Computed values

crystal & case & theory & remark & adsorption energy of the intact molecule, negative when bound [eV] \\
\hline
pristine TiN(100) & H2O adsorbed on a full inhibitor layer of ethanol (bound by EtOH → C2H5O* + ½ H2; 6.7 per nm²), cell footprint 1.78 nm² & optB88-vdW//r²SCAN+rVV10 & r2SCAN+rVV10 missed its lab check on layers' densities and losses; the reference surface relaxed to a lower form & -0.93 \\
bare Mo(110) & (diisopropylamino)silane adsorbed on a full inhibitor layer of butanethiol (bound by BuSH → C4H9S* + ½ H2; 5.9 per nm²), 1.54 nm² cell & rev-vdW-DF2//r²SCAN+rVV10 & not checked against measurements & -0.38 \\
a-Ta$_2$O$_5$ slab with 4.7 surface OH per nm² & tricarbonyl(trimethylenemethane)ruthenium adsorbed on a full inhibitor layer of aniline (bound by aniline + OH* → C6H6N* + H2O; 3.9 per nm²), less one molecule per cell,, cell footprint 1.27 nm² & ωB97M-V//r²SCAN+rVV10 & not checked against measurements; one patch of a glass that a learned potential made; the slab has a lower form & -0.72 \\
unpassivated (111)-oriented CoSi$_2$ with a terminal Si-Co-Si trilayer & MoO2Cl2 adsorbed, cell footprint 1.10 nm² & optB88-vdW//r²SCAN+rVV10 & not checked against measurements; the adsorbed molecule has a nearly broken bond & -2.69 \\
a-SiO$_2$ slab with 4.1 surface OH per nm² & pyridine adsorbed, cell footprint 1.45 nm² & r²SCAN+rVV10 & not checked against measurements; one patch of a glass that a learned potential made; the slab has a lower form & -1.17 \\
bare W(110) surface & H2O adsorbed on a full inhibitor layer of 2,2,6,6-tetramethyl-3,5-heptanedione (enol) (bound by Hthd → C11H19O2* + ½ H2; 1.3 per nm²), cell footprint 1.48 nm² & RPBE//r²SCAN+rVV10 & r2SCAN+rVV10 missed its lab check on layers' densities and losses & 0.00 \\
a-HfO$_2$ slab with 6.7 surface OH per nm² & H2 adsorbed on a full inhibitor layer of acetylacetone (enol) (bound by Hacac + OH* → C5H7O2* + H2O; 3.3 per nm²), cell footprint 1.19 nm² & rev-vdW-DF2//r²SCAN+rVV10 & r2SCAN+rVV10 missed its lab check on layers' densities and losses; one patch of a glass that a learned potential made & -0.12 \\
amorphous Si3N4 with 4.3 NH2 and 4.3 NH per nm² & H2O adsorbed on a full inhibitor layer of HCOOH (bound by HCOOH + NH2* → CHO2* + NH3; 4.3 per nm²), 1.16 nm² cell & r²SCAN+rVV10 & this method missed its lab check on layers' densities and losses; one patch of a glass that a learned potential made; the slab has a lower form & -0.57 \\
bare Cu(111) surface & tetrakis(dimethylamido)hafnium adsorbed on a full inhibitor layer of pyridine (bound by pyridine → C5H4N* + ½ H2; 4.7 per nm²), less one molecule per cell,, cell footprint 1.48 nm² & r²SCAN+rVV10 & not checked against measurements & -0.98 \\
hydroxylated monoclinic ZrO2(-111), with 4.5 bridging OH per nm² & MoCl5 adsorbed on a full inhibitor layer of acetic acid (bound by AcOH + OH* → C2H3O2* + H2O; 4.5 per nm²), 1.33 nm² cell & optB88-vdW//r²SCAN+rVV10 & not checked against measurements & -0.87 \\
bare Ru(0001) surface & pentakis(dimethylamido)tantalum adsorbed on a full inhibitor layer of aniline (bound by aniline → C6H6N* + ½ H2; 1.9 per nm²), less one molecule per cell,, cell footprint 1.57 nm² & optB88-vdW//r²SCAN+rVV10 & not checked against measurements & -1.37 \\
a-WO$_3$ surface (4.1 OH nm⁻²) representing the native oxide of tungsten & MoCl5 adsorbed, cell footprint 1.46 nm² & HSE06-D3(BJ)//r²SCAN+rVV10 & not checked against measurements; one patch of a glass that a learned potential made & -1.47 \\
H-terminated Si(110) (one H per top-layer Si atom) & (tert-butyl)phosphine adsorbed, cell footprint 1.25 nm² & HSE06-D3(BJ)//r²SCAN+rVV10 & not checked against measurements & -0.39 \\
AlN(0001) with 3/4 ML NH$_2$ and 1/4 ML NH$_3$ on the top-layer Al atoms & Mo(C6H6)2 adsorbed, cell footprint 1.00 nm² & r²SCAN+rVV10 & not checked against measurements; a structure isn't fully relaxed; the polar slab has an unscreened field & -0.62 \\
amorphous Al2O3 with 7.2 OH per nm² & ethanol adsorbed, 1.11 nm² cell & HSE06-D3(BJ)//r²SCAN+rVV10 & not checked against measurements; one patch of a glass that a learned potential made; the slab has a lower form & -1.09 \\
amorphous MoO$_3$ with an OH density of 4.1 nm⁻², as a model of native Mo oxide & butanal adsorbed, cell footprint 1.46 nm² & r²SCAN+rVV10 & not checked against measurements; one patch of a glass that a learned potential made & -1.07 \\
Cu2O(100) with 5.6 bridging OH per nm² (a model of copper's native oxide) & tricarbonyl(trimethylenemethane)ruthenium adsorbed on a full inhibitor layer of butanethiol (bound by BuSH + OH* → C4H9S* + H2O; 5.6 per nm²), less one molecule per cell,, 1.43 nm² cell & rev-vdW-DF2//r²SCAN+rVV10 & not checked against measurements & -0.48 \\
Si0.5Ge0.5(100), with OH on each dimer's Si and H on its Ge, on alternate sides of the row & butanethiol adsorbed, cell footprint 1.22 nm² & r²SCAN+rVV10 & not checked against measurements; one random arrangement of the alloy & -0.68 \\